Within HSE06, Sr2AlPaO6 in P21/c is found to have a theoretical energy gap of 5.4 eV.
Within r2SCAN, TmCoSi in Pnma is found to have a non-4f contribution to the total magnetic moment of 0.00 μB per formula unit.
Within r2SCAN+rVV10 shifted to the HSE06 gap, Ag3BiCl7 in Cm is found to have a refractive index n (λ → ∞) of 2.60, a high-frequency dielectric constant of 6.78, an index of refraction at 589 nm of 1.90, a long-wavelength refractive-index anisotropy of 0.731, a birefringence (λ = 589 nm) of 0.280 and a threshold energy for direct absorption of 1 per micrometer of 0.89 eV.
Within r2SCAN+rVV10 shifted to the HSE06 gap, C19H14N4OS in P-1 is found to have an index of refraction at 43° to the b-axis for a wavelength of 589 nm of 1.60, a refractive index at 589 nm at 20° to the c axis of 2.20 and an index of refraction at 48° to the b-axis for a wavelength of 589 nm of 2.25.